formula & space group & method & remark & ΔH_f [eV atom⁻¹] \\
\hline
CoNi₂Si₃ & P4/mmm & RPA@r²SCAN & - & -0.2 \\
InAl4As4Sb & R3m & r2SCAN meta-GGA & - & -0.5 \\
WCoNi₆ & P4/mmm & r2SCAN meta-GGA & - & 0.0 \\
Y₃SbO₆ & R3̄ & vdW-DF2 & - & -3.3 \\
Na2CdSnCl6 & R3 & PET-OMat-S (machine-learned potential) & - & -1.5 \\
double perovskite Sr₂TiMoO₆ & Fm3̄m & HSE06 hybrid DFT & - & -2.8 \\
Ag₂CuInS₄ & Ama2 & HSE06 hybrid DFT & doubtful: it includes the strain energy of another functional's geometry & -0.2 \\
Zr₅Au₃ & P4/mmm & GGA-PBEsol & - & -0.5 \\
CoPt₂Ni₅ & I4/mmm & GGA-PBEsol & - & 0.0 \\
Hf₈Ni & I4/mmm & SOGGA & doubtful: it includes the strain energy of another functional's geometry & 0.1 \\
TaW₃S₈ & P6̄m2 & rev-vdW-DF2 & - & -1.0 \\
YAgCuPb & F4̄3m & MACE-MPA-0 (machine-learned potential) & - & -0.2 \\
Li2SnTe3 & Imm2 & vdW-DF-C09 & - & -0.5 \\
LaBrClI & P1̄ & GGA-PBEsol & - & -2.2 \\
ThRhAs & P4̄2m & GGA-PBEsol & - & -0.6 \\
Hf₃PtSe₈ & P3̄m1 & TM & doubtful: it includes the strain energy of another functional's geometry & -1.1 \\
Nb₄Ru₅Cu & C2/m & r2SCAN meta-GGA & - & -0.2 \\
ZrCo₅ & Cmmm & MACE-MPA-0 (machine-learned potential) & - & -0.1 \\
CdSbTe₂Cl & C2/m & GGA-PBEsol & - & -0.4 \\
Rh₇Cd & Fm3̄m & r2SCAN meta-GGA & - & 0.0 \\
USbTe & P4/nmm & HSE06 hybrid DFT & - & -1.2 \\
SrCu3InS4 & Ama2 & GGA-PBEsol & - & -0.8 \\
BeAg₂SnSe₄ & I4̄2m & r2SCAN meta-GGA & - & -0.4 \\
C₅₄H₅₈Sn₂ & P1̄ & HSE06+D3(BJ) & doubtful: it includes the strain energy of another functional's geometry & 0.0 \\